[HLE16] Sc6InN7 (R-3): theoretical widest band gap in the vicinity of the Fermi level = 0.958 eV, theoretical energy of the lowest unoccupied state relative to the highest occupied state = 0.958 eV